Simulation summary

MgCd3Se4 [P-43m], gap: HSE06, wavelength: 589, thickness: 500 by r²SCAN+rVV10 -> calculated Kane energy parameter of the lowest vertical band-to-band transition 10.19 eV
β-K2SO4-type Tl2SeO4, gap: G0W0, wavelength: 589, thickness: 500 by r²SCAN+rVV10 -> calculated Kane energy parameter of the lowest vertical band-to-band transition 0.75 eV
titanium tin oxide TiSn2O6 [#136], gap: HSE06, wavelength: 589, thickness: 500 by r²SCAN -> calculated Kane energy parameter of the lowest vertical band-to-band transition 0.00 eV
SrPbLa8Si6O26 [#143], gap: HSE06, wavelength: 589, thickness: 500 by r²SCAN -> calculated Kane energy parameter of the lowest vertical band-to-band transition 0.04 eV